Calculated properties

(001)-oriented SnF4 surface, reaction SnH3* + F* + H2(g) → SnH4* + HF(g) at a top Sn atom (originally bonded to 6 F), 1.65 nm² supercell by r2SCAN+rVV10 (remark: not checked against measurements; a state may be metastable) → reaction energy of the ligand's uptake 1.28 eV
cristobalite-like GeSe2 (No. 122), Rh-for-Ge substitution by HSE06 → distance from the Rh atom to its nearest neighbour, Se (charge -3) 2.38 Å, displacement of the Rh atom from the lattice site (charge -3) 0.59 Å
single Ga adatom on uncoated RuAl(110) by RPBE (remark: the same calculation in r2SCAN+rVV10 missed its lab check on barriers) → hopping diffusion barrier in the easiest direction 0.437 eV, hopping diffusion barrier in the second easiest direction 0.747 eV
transfer of one H atom from adsorbed cyclo[CCHCHCHCHCH] to the surface, giving cyclo[CCCHCHCHCH]*, on the silicon-terminated (110) facet of Mo5Si3 by rev-vdW-DF2 (remark: this method missed its lab check) → activation barrier from the adsorbed reactant 0.77 eV
amorphous In-Zn-O with In:Zn = 1:2, O atom (bonded to 1 In and 3 Zn at 1.91 to 2.08 Å), pristine structure from quench run 3 by HSE06 on r2SCAN geometries (remark: such values missed their lab check; a learned potential made the glass) → quadrupole coupling C_Q of ¹⁷O 2.94 MHz
RuSi (No. 221), Cr interstitial by r2SCAN (remark: not checked against measurements; it pushes an atom of Si off its site) → solution energy (against bulk Cr) 6.99 eV
thermal ALD of Mo on Mo(321) from Mo(CH2CHCH2)Cp(CO)2, then N2H4, doses: 10 Pa for 2 s then 100 Pa for 10 s, with 5 s purges by a mean-field microkinetic model on rev-vdW-DF2 (worse than guessing on published processes) (remark: this model missed its lab check; every site acts as a step edge in the model; the precursor already loosens a ligand as it lands; the model has no sink for the precursor's carbon, so any that stays limits growth; saturation is unsure, as dense layers rebuild the surface; no growth of Mo, with solid C favoured; that may be false, as this functional puts deposition too far uphill) → net Mo growth per cycle (300 °C) 0.032 atoms/nm²
MoO2I2(g) + HN(CH3)2(g) → MoO2(N(CH3)2)I(g) + HI(g) by PBE0-D3(BJ)//ωB97X-D3(BJ) (remark: the same calculation in ωB97M-V missed its lab check on activation energies) → activation enthalpy at 298 K (from separated reactants, singlet path) 18.1 kJ/mol
H interstitial near the nitrided SiO2–4H-SiC(11-20) interface, site in a-SiO2 at 2.3 Å from interface no. 1, bound to 1 N in the +1 state and to 1 Si in the -1 state by HSE06 (remark: one site in one model; its depth differs with its charge; this method missed its lab check; includes rebonding) → mass-weighted displacement ΔQ between the charge states (+1/-1) 6.2 amu^½ Å
2H-AlN, Co-for-Al substitution, charge -2, spin 1, about C1 symmetry, nucleus: Al with 4 N at 1.81 to 1.92 Å, 3.02 Å from the atom with the most spin by r2SCAN on HSE06 geometries → quadrupole coupling eQVzz/h of ²⁷Al -7.15 MHz, net spin on the atom (in its Voronoi cell) -0.006 electrons
wurtzite AlN(0001) thin-film capacitor with its top and bottom Pt(111) electrodes shorted together, 8 cation planes thick, fcc Pt strained to fit the film, abrupt single-domain model, with 1/3 N added for each outermost cation at its top interface, polarized toward the top interface by r2SCAN+rVV10 (remark: not checked against measurements; an electrode reconstructed) → out-of-plane polarization in the film's middle as a share of the bulk's 99 %
In-Ga-Zn oxide (amorphous, 1:4:1 metal atomic ratio), O atom (neighbours Ga at 1.86 Å (which has 4 O), Ga at 1.87 Å (4 O), In at 2.10 Å (4 O); 2.46 Å from the defect) at interstitial H (charge -1; as H on metal; nearest metals Ga at 1.8 Å, In at 1.9 Å, Ga at 2.8 Å, Ga at 3.0 Å and Zn at 3.2 Å) by HSE06 ΔSCF on r2SCAN geometries (remark: not checked against measurements; a learned potential made the glass; usually not the lowest form at this charge; without the cell's charged background, about 0.2 eV higher per unit of positive charge) → core-level O 1s binding-energy shift (relative to its element's mean in the defect-free film) -0.48 eV